DFT results

formula & system & theory & remark & log10(reaction probability per collision from the gas) at 300 °C, site blocking by the layer ignored \\
\hline
reaction N2H4* → 2 NH2* on Ru(10-15) precovered with 2.4 Me-amd per nm² & 1.69 nm² cell, Me-amd: N,N'-dimethylacetamidinate & harmonic transition-state theory on RPBE//rev-vdW-DF2 & any barrier to entering the layer is left out & -5.2 \\
Si3H8* → SiH3SiH2* + SiH3* on Si-terminated Mo3Si(110) with 3.7 N(CH3)2 nm⁻² preadsorbed & 1.35 nm² surface supercell & harmonic transition-state theory on rev-vdW-DF2 & this method missed its lab check on clean surfaces' barriers; the layer rearranges into a higher form than its reference, and a lower one may exist; the search may have missed a lower arrangement of the layer & 0.0 \\
Rh(acac)3* -> Rh(acac)2* + acac* on Rh(211), NH precoverage 5.6 per nm² & 1.78 nm² cell, acac: acetylacetonate & harmonic transition-state theory on optB88-vdW//rev-vdW-DF2 & the same calculation in rev-vdW-DF2 missed its lab check on clean surfaces' barriers; any barrier to entering the layer is left out; DFT didn't follow the whole path; may be too fast, as any rise to the separated fragments isn't counted & -4.2 \\
CH3CCH* → CH3CC* + H* on Al/Ni-terminated NiAl(110) with 5.3 preadsorbed Al(CH3) per nm² & 0.94 nm² surface supercell & harmonic transition-state theory on optB88-vdW//rev-vdW-DF2 & the same calculation in rev-vdW-DF2 missed its lab check on clean surfaces' barriers; the layer rearranges into a higher form than its reference, and a lower one may exist; any barrier to entering the layer is left out & -3.2 \\